Computed values

| compound | symmetry | system | method | remark | substitution energy E_sub [eV] |
|---|---|---|---|---|---|
| TaMo2CrN2 | P4mm | W substituting for Ta, 1 in 4 | PBEsol | doubtful | 1.76 |
| Ta₂WMoN₄ | No. 10 | substitutional Hf on the Ta site (site 2 of 2), sublattice concentration 1/8 | r²SCAN+SOC | doubtful: it includes the strain energy of another functional's geometry | -0.95 |
| La₃Au₃Sb₄ | No. 220 | substitutional Zn on the Au site, sublattice concentration 1/12 | r2SCAN | doubtful | 0.99 |
| Sr3MnFeO7 | I4mm | N substituting for O (next to 1 Fe and 1 Mn), 1 in 28 | vdW-DF-cx | doubtful: it includes the strain energy of another functional's geometry | 3.92 |
| Pb₄Sn₂S₅Se | No. 6 | substitutional As on the S site (site 1 of 5), sublattice concentration 1/20 | LDA | doubtful | 1.38 |
| Ga7Te10 | R32 | Pb substituting for Te (site 1 of 5), 1 in 20 | SevenNet-l3i5 (machine-learned potential) | - | 1.18 |
| WAl₅ | No. 182 | substitutional Zn on the Al site (site 1 of 3), sublattice concentration 1/40 | r²SCAN+SOC | - | 0.57 |
| SnGeSi10 | P3m1 | C substituting for Si (site 9 of 10), 1 in 40 | rev-vdW-DF2 | doubtful: it includes the strain energy of another functional's geometry | 2.22 |
| La₄MnOSe₆ | No. 186 | substitutional S on the Se site (5-fold site), sublattice concentration 1/12 | r2SCAN | - | -0.25 |
| CaCo2In9 | P6/mmm | Rh substituting for Co, 1 in 6 | r²SCAN+rVV10 | - | -1.46 |
| KRhTe₂ | No. 160 | substitutional Sn on the Rh site, sublattice concentration 1/7 | PET-OMat-S (machine-learned potential) | - | 0.38 |
| Ru₅Rh₂Al₇ | No. 10 | substitutional Ag on the Ru site (site 2 of 3), sublattice concentration 1/10 | AM05 | doubtful: it includes the strain energy of another functional's geometry | 0.42 |